When a pair made of a Sn-for-Hf substitution and a Sr-for-Hf substitution in baddeleyite-type HfO₂ (charge -1, spin 1/2, about C1 symmetry, nucleus: Sr with 7 O at 2.27 to 2.52 Å, part of the defect, 4.45 Å from the atom with the most spin) is calculated with DD-PBE0 on HSE06 geometries (remark: this charge is never the stable one), the spin-up minus spin-down electron count in the atom's Voronoi cell is 0.012 electrons.
When a pair made of C on the Si site and C on the Si site in 3C-SiC (3C polytype, charge +1, spin 1/2, about Cs symmetry, nucleus: Si with 4 C at 1.88 to 1.92 Å, 4.3 Å from the atom with the most spin) is calculated with PBEsol on HSE06 geometries, the spin-up minus spin-down electron count in the atom's Voronoi cell is 0.011 electrons.